Formula & Case & Method & Remark & Normal stress at 0% strain [GPa] & Normal stress at 3% strain [GPa] & Normal stress at 6% strain [GPa] \\
\hline
the Σ9 (114)[1-10] symmetric tilt grain boundary in fcc Cu & pulled along its normal at 0 K with the lateral lattice held, 54-site bicrystal 2.5 Å across at its narrowest with boundaries 12 Å apart, 450 eV cutoff, strain counted from the clean bicrystal's length, tension positive & RPBE & a lower structure of the boundary may exist; the cell's two boundaries interact & 0.5 & 4.4 & 7.3 \\